We ran r²SCAN+DMFT at 600 K with a fixed double counting, paramagnetic on Heusler compound Ru2CrSi (double counting: fixed, bands: r2scan, kelvin: 600) and found that its largest long-lived local moment along one axis in paramagnetic DMFT is 2.29 μ_B and its largest DMFT instantaneous on-site magnetic moment (z component) is 2.75 μ_B. We ran PBEsol+DMFT at 600 K, paramagnetic on SrNd2Cu2O6 (I4/mmm) (double counting: following, kelvin: 600) (remark: 4f moments left out) and found that its largest long-lived local moment along one axis in paramagnetic DMFT is 0.80 μ_B and its largest DMFT instantaneous on-site magnetic moment (z component) is 0.91 μ_B. We ran r²SCAN+DMFT at 600 K, paramagnetic on CuAl2O4 (I4_1/amd) (double counting: following, bands: r2scan, kelvin: 600) and found that its largest long-lived local moment along one axis in paramagnetic DMFT is 0.90 μ_B. We ran r²SCAN+DMFT at 600 K with U = 7.5 eV, paramagnetic on V2O3 (C2/c) (u: 7.5, double counting: following, kelvin: 600) and found that its largest long-lived local moment along one axis in paramagnetic DMFT is 1.92 μ_B and its largest DMFT instantaneous on-site magnetic moment (z component) is 2.13 μ_B. We ran r²SCAN+DMFT at 600 K, paramagnetic on Ni2O3 (Fdd2) (double counting: following, bands: r2scan, kelvin: 600) and found that its largest long-lived local moment along one axis in paramagnetic DMFT is 0.96 μ_B. When Nb2Se3 (P6_322) (double counting: fixed, bands: r2scan, kelvin: 600) is calculated with r²SCAN+DMFT at 600 K with a fixed double counting, paramagnetic, the largest long-lived local moment along one axis in paramagnetic DMFT is 1.79 μ_B. When AlVBO4 (Pnma) (double counting: following, bands: r2scan, kelvin: 600) is calculated with r²SCAN+DMFT at 600 K, paramagnetic, the largest long-lived local moment along one axis in paramagnetic DMFT is 2.96 μ_B. We ran PBEsol+DMFT at 600 K, paramagnetic on Cu2O(O2) (C2/c) (double counting: following, bands: pbesol, kelvin: 600) and found that its largest long-lived local moment along one axis in paramagnetic DMFT is 0.86 μ_B and its largest DMFT instantaneous on-site magnetic moment (z component) is 0.94 μ_B. We ran r²SCAN+DMFT at 600 K, paramagnetic on VO (P6_3/mmc) (double counting: following, bands: r2scan, kelvin: 600) and found that its largest long-lived local moment along one axis in paramagnetic DMFT is 2.80 μ_B and its largest DMFT instantaneous on-site magnetic moment (z component) is 2.89 μ_B. When Cu4O3(O2) (C2/c) (double counting: following, bands: pbesol, kelvin: 600) is calculated with PBEsol+DMFT at 600 K, paramagnetic, the largest long-lived local moment along one axis in paramagnetic DMFT is 0.86 μ_B and the largest DMFT instantaneous on-site magnetic moment (z component) is 0.94 μ_B. When CuSiO3 (Pmma) (double counting: following, bands: r2scan, kelvin: 600) is calculated with r²SCAN+DMFT at 600 K with no U on the anions, paramagnetic, the largest long-lived local moment along one axis in paramagnetic DMFT is 0.79 μ_B and the largest DMFT instantaneous on-site magnetic moment (z component) is 0.90 μ_B. We ran PBEsol+DMFT at 600 K with U = 8.4 eV, paramagnetic on CuB2O4 (I-42d) (u: 8.4, double counting: following, bands: pbesol, kelvin: 600) and found that its largest long-lived local moment along one axis in paramagnetic DMFT is 0.87 μ_B and its largest DMFT instantaneous on-site magnetic moment (z component) is 0.94 μ_B. We ran r²SCAN+DMFT at 600 K, paramagnetic on V2Si2O7 (P-1) (double counting: following, bands: r2scan, kelvin: 600) and found that its largest long-lived local moment along one axis in paramagnetic DMFT is 1.98 μ_B and its largest DMFT instantaneous on-site magnetic moment (z component) is 2.14 μ_B. We ran r²SCAN+DMFT at 600 K with a fixed double counting, paramagnetic on MnZn2As2 (P-3m1) (double counting: fixed, bands: r2scan, kelvin: 600) and found that its largest long-lived local moment along one axis in paramagnetic DMFT is 4.42 μ_B and its largest DMFT instantaneous on-site magnetic moment (z component) is 4.47 μ_B. We ran r²SCAN+DMFT at 600 K, paramagnetic on BaSr7Ti4Tc4O24 (P4/mmm) (double counting: following, kelvin: 600) and found that its largest long-lived local moment along one axis in paramagnetic DMFT is 2.45 μ_B. When Cu8GeSi3O16 (C222) (u: 10.3, double counting: following, bands: r2scan, kelvin: 600) is calculated with r²SCAN+DMFT at 600 K with U = 10.3 eV, paramagnetic, the largest long-lived local moment along one axis in paramagnetic DMFT is 0.87 μ_B and the largest DMFT instantaneous on-site magnetic moment (z component) is 0.94 μ_B. We ran r²SCAN+DMFT at 600 K, paramagnetic on CuSnO3 (Ibca) (double counting: following, bands: r2scan, kelvin: 600) and found that its largest long-lived local moment along one axis in paramagnetic DMFT is 0.88 μ_B and its largest DMFT instantaneous on-site magnetic moment (z component) is 0.95 μ_B.